interstitial B in the Cu(110) subsurface, 1.8 B atoms/nm², most stable site up to 2.15 Å deep by rev-vdW-DF2 (remark: a host atom moved far off its site) -> vibrational wavenumber of B in the frozen host (lowest of its three modes) 280 cm⁻¹, median of the three boron vibration frequencies in the rigid-lattice approximation 347 cm⁻¹, frozen-host frequency of the hardest of the three vibrational modes of the boron atom 572 cm⁻¹
ZrO₂, polar orthorhombic Pca21 structure, O sublattice 3.12% vacant with no charge compensation, (001) film at 0% biaxial strain, Zr32O62 cell, uniform polarization reversal with oxygen crossing the cation planes, through Pbcm by DFT (LDA) (remark: the same calculation in r2SCAN+rVV10 missed its lab check; real films switch at far lower fields) -> intrinsic coercive field for forward switching, from the steepest slope of the energy path 12.5 MV/cm, backward intrinsic coercive field (maximum-slope estimate from the switching path) 12.4 MV/cm
antiparallel CdI₂-type ZnI₂ bilayer, AbC AcB → AbC BaC interlayer sliding, sites lettered from the bottom, anions in capitals by r2SCAN+rVV10 (remark: this method missed its lab check; rough, as the fitted sliding curve is poor) -> shear domain-wall width w from the Frenkel-Kontorova (FK) model 2.94 nm
α-quartz SiO2(0001) with 9.7 geminal silanols per nm², etch step (*O)SiF3 + ClF3(g) → *OClF2 + SiF4(g) (ClF3 breaking the last Si-O back bond; once the site has reacted with 1 HF), 1.44 nm² cell by HSE06-D3(BJ)//r2SCAN+rVV10 with a ωB97M-V cluster correction (remark: not checked against measurements; a better way to the gas may need less) -> E_des of the gaseous product 0.37 eV
Pb-doped Sr₅Ti₄O₁₃ (Ruddlesden-Popper phase, 1 Sr replaced per 2 formula units), stress-free, space group P1, the ideal Ruddlesden-Popper cell's axes a ≤ b by DFT (LDA) (remark: not checked against measurements; includes local shifts around the defects) -> mean polar off-centring of titanium along the a axis 0.001 Å, mean Ti polar displacement along the b axis 0.014 Å, average polar displacement of Ti along c 0.010 Å
La–Sc co-doped polar o-phase ZrO₂ (Pca2_1) with La on 3.12% and Sc on 3.12% of cation sites, compensated by vacancies on 1.56% of O sites, stress-free, one quasi-random Zr30LaScO63 cell, uniform polarization reversal through the tetragonal structure by DFT-PBEsol (remark: the same calculation in r2SCAN+rVV10 missed its lab check; real films switch at far lower fields) -> intrinsic coercive field for forward switching, from the steepest slope of the energy path 8.9 MV/cm, backward intrinsic coercive field (maximum-slope estimate from the switching path) 4.7 MV/cm
Ti₂N (titanium nitride) (P4₂/mnm), mode I cleavage on (100), anti-rutile-type structure, cut between atomic planes 0.46 Å apart, with Ti outermost on both sides by DFT (r2SCAN) (remark: not checked against measurements; r2SCAN probably overstates the clean faces' magnetism) -> relaxed work of separation W_sep in the 1×1 surface cell (both surfaces combined) 5.82 J/m^2, unrelaxed cleavage energy (total for both faces) 6.47 J/m^2, maximum traction under rigid separation 37.4 GPa, crack opening at the maximum of the traction–separation curve 0.6 Å, unrelaxed cleavage energy per broken bond 3.01 eV
a-Ga₂O₃, one Ar atom, at one cell's lowest site, centred 1.49 Å from the nearest atom of the undisturbed glass, closest contact Ar to O 2.67 Å by r2SCAN+rVV10 (remark: not checked against measurements; a learned potential made the glass; bonds of the glass change) -> energy of solution from the gas phase (negative if energetically favourable) 1.44 eV, ZPE term in the dissolution energy 0.03 eV
amorphous mixed oxide of indium, gallium and zinc in the atomic proportions 1:3:2, O atom (bonded to 2 In and 1 Ga; 2.88 Å from the defect) at an O vacancy holding one H (charge -1; as H on metal; the missing O was bonded to 2 In, 1 Ga and 1 Zn; nearest metals Ga at 2.1 Å, In at 2.2 Å, Zn at 2.2 Å, In at 2.4 Å and Zn at 3.2 Å) by DFT (r2SCAN) (remark: such values missed their lab check; a learned potential made the glass; it may ionize in a larger cell; metals trap two of the electrons, and in HSE06 such forms are almost never as stable as charge +1) -> C_Q(¹⁷O) 5.29 MHz, quadrupole asymmetry parameter η 0.51
Ge on Ga's site near the interface of Al2O3 on cation-terminated In0.5Ga0.5As(001), 3.6 Å into the In0.5Ga0.5As from interface 1, the upper cation-terminated (001) face of In0.5Ga0.5As against Al2O3 by HISS (remark: one site in one model; shallow levels aren't counted) -> charge state stable throughout the band gap of In₀.₅Ga₀.₅As 1 e
monoclinic (P21/c) ZrO2 with Ca on 6.25% of the cation sites and compensating vacancies on 3.12% of the O sites, clamped to the polar phase's (001) plane at +2% biaxial strain, in its own lowest orientation, one quasi-random Zr30Ca2O62 cell by DFT-PBEsol (remark: not checked against measurements) -> theoretical energy band gap (counting any defect levels) 3.43 eV
the reaction NiCl2* → NiCl* + Cl* on Al/Ni-terminated NiAl(110) precovered with 3.2 CH3CH(CH2)CH3 per nm², 0.94 nm² cell by r2SCAN+rVV10//rev-vdW-DF2 (remark: this method puts whole depositions too far uphill; it may split as it lands) -> reaction energy relative to isolated adsorbed species, without coadsorbate interactions -0.27 eV
gaseous SnMe(NH2), name: amido(methyl)tin by binary-encounter-Bethe (BEB) theory on G0W0 levels//ωB97X-D3(BJ) (remark: not checked against measurements) -> electron ionization (EI) cross-section peak energy 62 eV
Mo(CH₂CHCHCH₂)₃* + O* → Mo(CH₂CHCHCH₂)₂* + CH₂CHCH(CH₂)O* on Mo(110) (9.1 O/nm² precoverage), 1.75 nm² cell by harmonic transition-state theory on optB88-vdW//rev-vdW-DF2 (remark: the same calculation in rev-vdW-DF2 missed its lab check on clean surfaces' barriers; the barrier may be too high, as the path starts above the reactants' lowest state; the layer rearranges into a higher form than its reference, and a lower one may exist; only an estimate, as no saddle converged; may be too fast, as any rise to the separated fragments isn't counted) -> log10 of the forward rate constant in s⁻¹ at 200 °C, per site at unit coverages -20.1, log10 of the forward rate constant in s⁻¹ at 300 °C, per site at unit coverages -13.9, log10 of the forward rate constant in s⁻¹ at 400 °C, per site at unit coverages -9.5
MgZnO2 (Pmc21), Pd on Mg's site, an ordered alloy by DD-RSH-CAM -> shortest Pd–O separation, defect charge +3 1.97 Å, palladium displacement from the lattice site in the +3 charge state 0.30 Å, shortest Pd–O separation, defect charge +2 1.98 Å, palladium displacement from the lattice site in the +2 charge state 0.28 Å, shortest Pd–O separation, defect charge +1 2.02 Å, palladium displacement from the lattice site in the +1 charge state 0.02 Å
a-Al₂SiO₅, reaction Al-O + HBr → Al-Br + H-O of one molecule with one Al-O bond, at one 1.92 Å bond picked for a low transition state and for a low product, with the attacked Al bonded to 5 O, and the leaving O to 3 Al at angles of 124° and 127° to the bond by r2SCAN+rVV10 (remark: this method missed its lab check on reaction energies; a learned potential made the glass; other bonds change too; the search is unsure in glasses with a metal) -> product-state energy with the free molecule plus empty glass as the zero of energy (negative = more stable) -0.88 eV
Bi₂O₂Se (I4/mmm), mode I cleavage on (001), anti-ThCr2Si2-type structure, with a stepped cut in a cell of 3.89 × 7.79 Å by DFT (r2SCAN) (remark: not checked against measurements; the clean faces are a reconstruction, which may need heat to form; may depend on the slab's thickness) -> relaxed cleavage energy (sum over both faces, most stable structure found in r2SCAN) 0.904 J/m^2
gaseous Cr(C6H6)⁻, sextet, in loosely held pieces, anion of: (benzene)chromium by ωB97X-D3(BJ) -> shortest Cr–C distance 4.406 Å
tetragonal rutile SnO₂, F substitutional on O paired with an In substitutional on Sn, charge +1, spin 1/2, about Cs symmetry, nucleus: Sn with 6 O at 2.00 to 2.17 Å, 2.17 Å from the atom with the most spin by r2SCAN on HSE06 geometries (remark: the isotropic part lacks core polarization) -> isotropic component of the tin-119 hyperfine tensor 123 MHz, axial component b of the tin-119 hyperfine tensor (A∥ = A_iso + 2b) 4.18 MHz
amorphous In-Ga-Zn oxide (In:Ga:Zn = 3:2:1), In atom (with a share of the trapped electrons; neighbours O at 2.11, 2.12 and 2.17 Å; nearest metal In at 2.90 Å; 3.02 Å from the defect) at interstitial H (charge -1; as a hydroxyl; nearest metals Ga at 2.4 Å, In at 2.5 Å, In at 2.8 Å, In at 3.0 Å and In at 3.6 Å) by r2SCAN ΔSCF (remark: not checked against measurements; a learned potential made the glass; it may ionize in a larger cell; metals trap two of the electrons, and in HSE06 such forms are almost never as stable as charge +1; without the cell's charged background, about 0.2 eV higher per unit of positive charge) -> E_B(In 3d) − ⟨E_B(In 3d, defect-free film)⟩ -0.79 eV
wurtzite GaN co-doped with Be (8.33% of cation sites) and Sn (8.33% of cation sites), stress-free, one quasi-random Ga40Be4Sn4N48 cell, uniform polarization reversal through the layered hexagonal structure by r2SCAN+rVV10 (remark: not checked against measurements) -> ferroelectric switching energy barrier 426.7 meV per formula unit, ΔE between final and initial polarization states, E_final − E_initial, with dopants kept on their original sites 0.0 meV per formula unit, spontaneous polarization P_s (half the switched charge along c) 133.6 μC/cm²
amorphous Ga-Zn oxide (Ga:Zn = 5:1), O atom (bonded to 2 Ga and 1 Zn at 1.80 to 1.98 Å), defect-free, quenched sample 5 by HSE06 on r2SCAN geometries (remark: such values missed their lab check; a learned potential made the glass) -> C_Q(¹⁷O) -5.48 MHz
In-Ga-O in the amorphous phase (In:Ga at. ratio 1:2), O atom (bonded to 2 In and 1 Ga; 3.89 Å from the defect) at interstitial H (charge -1; as H on metal; nearest metals Ga at 1.8 Å, In at 2.0 Å, In at 2.7 Å, Ga at 3.2 Å and In at 3.4 Å) by DFT (r2SCAN) (remark: not checked against measurements; a learned potential made the glass; usually not the lowest form at this charge; without the cell's charged background, about 0.2 eV higher per unit of positive charge; with the core hole its sign may differ) -> O 1s BE shift (initial state only) vs. mean O BE of the defect-free film -0.34 eV, change in the atom's initial-state O 1s binding energy on introducing the defect -0.01 eV
amorphous mixed oxide of indium, gallium and zinc in the atomic proportions 2:3:1, O atom (bonded to 3 In; 2.60 Å from the defect) at interstitial H (charge -1; as a hydroxyl; nearest metals Ga at 2.3 Å, Zn at 2.5 Å, Zn at 2.8 Å, Ga at 2.9 Å and In at 2.9 Å) by DFT (r2SCAN) (remark: not checked against measurements; a learned potential made the glass; it may ionize in a larger cell; metals trap two of the electrons, and in HSE06 such forms are almost never as stable as charge +1; without the cell's charged background, about 0.2 eV higher per unit of positive charge; with the core hole its sign may differ) -> O 1s BE shift (initial state only) vs. mean O BE of the defect-free film -0.77 eV, change in the atom's initial-state O 1s binding energy on introducing the defect -0.05 eV
bixbyite In2O3 (Ia-3), N on O's site next to N on O's site, charge +2, spin 1, about C2 symmetry, nucleus: In with 5 O at 2.11 to 2.20 Å and 1 N at 2.47 Å, 2.47 Å from the atom with the most spin, mean of 2 alike by hybrid DFT (HSE06) (remark: the isotropic part lacks core polarization) -> isotropic part of the ¹¹⁵In hyperfine interaction 62.6 MHz, ¹¹⁵In dipolar hyperfine coupling T (A∥ = A_iso + 2T) 9.31 MHz
polar orthorhombic (Pca21) Hf₀.₅Zr₀.₅O₂ with Sr on 6.25% of the cation sites and compensating vacancies on 3.12% of the O sites, clamped to the polar phase's (111) plane at +2% biaxial strain, in its own lowest orientation, one quasi-random Hf15Zr15Sr2O62 cell by r2SCAN+rVV10 (remark: not checked against measurements; the best-oriented polar phase is strongly distorted) -> short lattice constant of the pseudocubic cell 5.109 Å, median of the three pseudocubic lattice parameters 5.137 Å, maximum pseudocubic lattice parameter 5.267 Å
F/AlN(0001) at θ = 0.75 F per surface Al, Cl atom (bonded to Si, and to Al of the surface; Cl-Si 2.09 Å, Cl-surface Al 2.38 Å) of intact adsorbed SiCl4, coverage 1.00 per nm² by r2SCAN ΔSCF on r2SCAN+rVV10 geometries (remark: its lab check passed, but had no case like this; the slab has an unscreened polarization field; the slab's own field lowers the top's lines by roughly 0.55 eV against the substrate's; at best metastable, as a reacted form is lower; a bond of the surface opens) -> binding energy E_b of the chlorine 2p3/2 level with respect to the vacuum level of the surface without adsorbates (calibrated to one measured line) 207.05 eV
aqueous cleavage of the Si-O bond of SiF-O at a corner of the cube Si8O12, whose other corners bear H (a cluster model of SiO2) by HF2⁻, 3 further explicit waters, etchant at 1 mol/L, associative path by PBE0-D3(BJ)/SMD//B3LYP-D4 (remark: this method missed its lab check; in ωB97M-V/SMD it lies below a neighboring minimum, so is no barrier from that side) -> G(TS3, H transfer) − G(isolated reactants) at 25 °C 40.8 kJ mol⁻¹
In-Zn-O in the amorphous phase (In:Zn at. ratio 1:1), O atom (neighbours In at 2.08 Å (which has 6 O), In at 2.11 Å (6 O), In at 2.16 Å (5 O)), defect-free, quenched sample 7, 1 eV broadening, energy scale calibrated to ZnO's measured peak by r2SCAN with half a core hole (remark: such values missed their lab check; a learned potential made the glass) -> energy position of peak 5 of 5 in the O K-edge X-ray absorption near-edge structure 544.7 eV
monoclinic ZrO2 (P21/c), Nb on Zr's site next to interstitial H, charge 0, atom: O with 1 Nb at 1.96 Å and 2 Zr at 2.11 to 2.22 Å, 2.0 Å from the defect by HSE06 ΔSCF on r2SCAN geometries (remark: such values missed their lab check) -> oxygen 1s core-electron binding energy minus its value at the same site in the defect-free lattice 0.30 eV, O 1s XPS chemical shift vs. the mean of all oxygen sites in the defect-free crystal 0.05 eV
gaseous Zr(OEt)4, name: tetraethoxozirconium by binary-encounter-Bethe (BEB) theory on G0W0 levels//ωB97X-D3(BJ) (remark: not checked against measurements) -> total electron impact ionisation cross-section at 70 eV 35.9 Å², total electron impact ionisation cross-section at 100 eV 35.4 Å², total electron impact ionisation cross-section at 200 eV 28.6 Å², total electron impact ionisation cross-section at 500 eV 17.1 Å², total electron impact ionisation cross-section at 1000 eV 10.4 Å²
hydroxylated wurtzite ZnO(0001), with 5.6 bridging OH per nm², surface Zn atom (bonded to 4 O; 1.3 Å below the adsorbate-free surface's top heavy atom) beside intact adsorbed trisilylamine, coverage 0.92 per nm² by HSE06 ΔSCF on r2SCAN+rVV10 geometries (remark: its lab check passed, but had no case like this; the slab has an unscreened polarization field; the slab's own field lowers the top's lines by roughly 0.2 eV against the substrate's; its calibration, in a metal, may not carry over; at best metastable, as a reacted form is lower; a bond of the surface opens) -> binding energy E_b of the zinc 2p3/2 level with respect to the vacuum level of the surface without adsorbates (calibrated to one measured line) 1024.35 eV